Calculated properties

Q: What does r2SCAN+rVV10 give for Hf2HgB2Te in P-3m1?
A: The hyperbolic bandwidth is 0.27 eV, the C* is 5, the lightness L* is 77, the CIELAB a* is 3, the color coordinate b* is 5 and the minimum principal-axis plasma energy ħω_p,min is 0.76 eV.

Task: estimate the r2SCAN+rVV10 result for BaBi2Sb in P4/mmm.
Answer: hyperbolic bandwidth 0.00 eV, C* 6, lightness L* 88, CIELAB a* 1, color coordinate b* 6 and minimum principal-axis plasma energy ħω_p,min 6.26 eV

Q: What does r²SCAN give for Zr5Te4 in I4/m?
A: The hyperbolic bandwidth is 0.00 eV, the C* is 7, the lightness L* is 71, the CIELAB a* is 4, the color coordinate b* is 6 and the minimum principal-axis plasma energy ħω_p,min is 2.39 eV.

Q: What does r²SCAN give for Pt3CuAs8 in R-3?
A: The hyperbolic bandwidth is 0.00 eV, the C* is 2, the lightness L* is 77, the CIELAB a* is 1, the color coordinate b* is -2 and the minimum principal-axis plasma energy ħω_p,min is 2.68 eV.

Q: What does r²SCAN give for Mg5InGa in Ima2?
A: The hyperbolic bandwidth is 0.00 eV, the C* is 2, the lightness L* is 90, the CIELAB a* is 1, the color coordinate b* is -1 and the minimum principal-axis plasma energy ħω_p,min is 4.96 eV.

Task: estimate the r²SCAN result for CaGaAl in Pnma.
Answer: hyperbolic bandwidth 0.00 eV, C* 4, lightness L* 81, CIELAB a* -2, color coordinate b* -4 and minimum principal-axis plasma energy ħω_p,min 2.10 eV

Q: What does r²SCAN give for SrCaPb4Sn2 in P4/mmm?
A: The hyperbolic bandwidth is 0.00 eV, the C* is 2, the lightness L* is 93, the CIELAB a* is 0.00, the color coordinate b* is 2 and the minimum principal-axis plasma energy ħω_p,min is 4.30 eV.

Q: What does r²SCAN give for Mg6HfAlB4 in P-6m2?
A: The hyperbolic bandwidth is 0.00 eV, the C* is 5, the lightness L* is 91, the CIELAB a* is 1, the color coordinate b* is 5 and the minimum principal-axis plasma energy ħω_p,min is 3.04 eV.

Task: estimate the r²SCAN result for AcSn4 in Cmmm.
Answer: hyperbolic bandwidth 0.00 eV, C* 2, lightness L* 89, CIELAB a* 0.00, color coordinate b* 1 and minimum principal-axis plasma energy ħω_p,min 4.01 eV

Q: What does r2SCAN+rVV10 give for NbSeS2 in P21/m?
A: The hyperbolic bandwidth is 0.99 eV, the C* is 9, the lightness L* is 67, the CIELAB a* is 3, the color coordinate b* is 9 and the minimum principal-axis plasma energy ħω_p,min is 1.69 eV.

Task: estimate the r²SCAN result for CaIn2 in P63/mmc.
Answer: hyperbolic bandwidth 0.00 eV, C* 3, lightness L* 86, CIELAB a* 0.00, color coordinate b* 3 and minimum principal-axis plasma energy ħω_p,min 1.53 eV

Q: What does r2SCAN+rVV10 give for YTe2S in Cmcm?
A: The hyperbolic bandwidth is 2.23 eV, the C* is 15, the lightness L* is 81, the CIELAB a* is 8, the color coordinate b* is 13 and the minimum principal-axis plasma energy ħω_p,min is 0.30 eV.

Task: estimate the r2SCAN+rVV10 result for BaTh2Se4S2 in Immm.
Answer: hyperbolic bandwidth 1.86 eV, C* 14, lightness L* 64, CIELAB a* 4, color coordinate b* 13 and minimum principal-axis plasma energy ħω_p,min 0.90 eV

Q: What does r²SCAN give for LiIn2Sb in P4/mmm?
A: The hyperbolic bandwidth is 0.00 eV, the C* is 2, the lightness L* is 87, the CIELAB a* is 2, the color coordinate b* is 0.00 and the minimum principal-axis plasma energy ħω_p,min is 7.24 eV.

Q: What does r2SCAN+rVV10 give for tetragonal Zr2Cu?
A: The hyperbolic bandwidth is 0.00 eV, the C* is 6, the lightness L* is 81, the CIELAB a* is -2, the color coordinate b* is -5 and the minimum principal-axis plasma energy ħω_p,min is 3.55 eV.

Q: What does r²SCAN give for Zr5In2C3 in R-3m?
A: The hyperbolic bandwidth is 0.00 eV, the C* is 3, the lightness L* is 75, the CIELAB a* is -1, the color coordinate b* is 3 and the minimum principal-axis plasma energy ħω_p,min is 1.43 eV.

Task: estimate the r2SCAN+rVV10 result for K4Na4Ni3Ga4 in P-3m1.
Answer: hyperbolic bandwidth 0.00 eV, C* 16, lightness L* 83, CIELAB a* 0.00, color coordinate b* 16 and minimum principal-axis plasma energy ħω_p,min 1.28 eV

Task: estimate the r2SCAN+rVV10 result for AgTeSe in P-3m1.
Answer: hyperbolic bandwidth 0.00 eV, C* 2, lightness L* 93, CIELAB a* -1, color coordinate b* -2 and minimum principal-axis plasma energy ħω_p,min 4.70 eV

Q: What does r2SCAN+rVV10 give for YNi2Ge2 in I4/mmm?
A: The hyperbolic bandwidth is 0.00 eV, the C* is 2, the lightness L* is 68, the CIELAB a* is 0.00, the color coordinate b* is -2 and the minimum principal-axis plasma energy ħω_p,min is 4.51 eV.

Task: estimate the r²SCAN result for PdCuAl4 in P4/mmm.
Answer: hyperbolic bandwidth 0.00 eV, C* 26, lightness L* 78, CIELAB a* 22, color coordinate b* 14 and minimum principal-axis plasma energy ħω_p,min 7.31 eV

Q: What does r²SCAN give for MoCoB in Pnma?
A: The hyperbolic bandwidth is 0.00 eV, the C* is 4, the lightness L* is 82, the CIELAB a* is 1, the color coordinate b* is 4 and the solar-weighted absorptance of a planar surface is 38 %.

Task: estimate the r²SCAN result for BaGa6 in Cmmm.
Answer: hyperbolic bandwidth 0.00 eV, C* 1, lightness L* 89, CIELAB a* 0.00, color coordinate b* 1 and minimum principal-axis plasma energy ħω_p,min 4.83 eV

Task: estimate the r2SCAN+rVV10 result for SrAl2Si2 in P-3m1.
Answer: hyperbolic bandwidth 0.00 eV, C* 7, lightness L* 72, CIELAB a* 1, color coordinate b* -6 and solar-weighted absorptance of a planar surface 58 %

Q: What does r²SCAN give for NbPtSi in Pnma?
A: The hyperbolic bandwidth is 0.00 eV, the C* is 4, the lightness L* is 77, the CIELAB a* is -2, the color coordinate b* is 4 and the minimum principal-axis plasma energy ħω_p,min is 2.61 eV.